Relaxed structures from a DFT study of the etch step *OH + *OH → *O + H2O(g) (H2O forming from OH and a neighbouring OH; once the site has reacted with 2 HCl) on bare tetragonal SrTiO3(001), SrO-ended

They can include metastable forms and reference structures, such as a clean host or a free molecule. Learned potentials proposed many of the starting structures, and made any amorphous part.

A slab (Cl2O55Sr24Ti16), relaxed in r2SCAN+rVV10 with the first 40 atoms held:
97
Lattice="11.0046 0 0 0 11.0046 0 0 0 22.5" pbc="T T F"
O 5.495 0.001 6
O 10.998 0.001 6
O 2.754 2.752 6
O 8.257 2.752 6
O 5.495 5.503 6
O 10.998 5.503 6
O 2.754 8.255 6
O 8.257 8.255 6
Sr 2.751 0.003 6.193
Sr 8.253 0.003 6.193
Sr 5.499 2.754 6.193
Sr 11.001 2.754 6.193
Sr 2.751 5.505 6.193
Sr 8.253 5.505 6.193
Sr 5.499 8.256 6.193
Sr 11.001 8.256 6.193
Ti 5.501 0.002 7.918
Ti 11.003 0.002 7.918
Ti 2.749 2.753 7.918
Ti 8.252 2.753 7.918
Ti 5.501 5.505 7.918
Ti 11.003 5.505 7.918
Ti 2.749 8.256 7.918
Ti 8.252 8.256 7.918
O 4.061 1.313 7.957
O 9.564 1.313 7.957
O 1.31 1.441 7.95
O 6.812 1.441 7.95
O 4.188 4.064 7.958
O 9.69 4.064 7.958
O 1.437 4.192 7.951
O 6.939 4.192 7.951
O 4.061 6.816 7.957
O 9.564 6.816 7.957
O 1.31 6.943 7.95
O 6.812 6.943 7.95
O 4.188 9.567 7.958
O 9.69 9.567 7.958
O 1.437 9.694 7.951
O 6.939 9.694 7.951
Sr 8.254 0.08 9.926
O 2.714 2.728 9.893
O 8.245 2.745 9.912
Sr 0.008 2.755 9.943
Sr 5.505 2.752 9.933
Sr 8.25 5.425 9.919
Sr 2.734 5.508 9.928
O 5.578 5.57 9.918
O 10.974 5.552 9.927
Sr 0.073 8.245 9.931
O 2.745 8.249 9.912
O 8.207 8.214 9.939
Sr 5.42 8.262 9.921
O 5.551 10.956 9.928
O 10.988 10.997 9.919
Sr 2.753 0.011 9.953
O 4.061 4.231 11.747
Ti 8.247 8.25 11.727
O 4.222 1.46 11.822
O 6.968 1.294 11.891
O 9.714 1.462 11.891
Ti 8.279 2.749 11.937
Ti 2.768 2.755 11.902
O 1.288 4.046 11.864
O 6.809 4.06 11.887
O 9.529 4.226 11.854
Ti 5.498 5.496 11.93
O 1.436 6.808 11.903
O 4.198 6.964 11.877
Ti 2.749 8.272 11.935
O 1.288 9.536 11.856
O 4.058 9.699 11.887
O 9.487 9.671 11.91
Ti 0.01 11.002 11.948
Ti 5.49 0.01 11.967
O 1.464 1.287 11.978
Ti 0.009 5.478 11.97
O 6.974 6.839 12.065
O 9.658 6.993 12.052
O 6.828 9.516 12.063
Sr 8.282 0.103 13.696
Sr 5.481 2.763 13.681
O 2.911 2.891 13.739
Sr 8.269 5.383 13.696
Sr 2.778 5.462 13.667
Sr 5.38 8.246 13.696
Sr 0.117 8.269 13.711
O 5.433 0.07 13.843
Sr 0.105 2.698 13.85
O 8.26 2.763 13.838
O 0.02 5.429 13.844
O 5.411 5.438 13.823
O 2.75 8.263 13.841
O 10.894 10.873 13.774
Sr 2.73 0.089 13.873
Cl 8.246 8.248 14.861
Cl 1.409 1.408 16.137
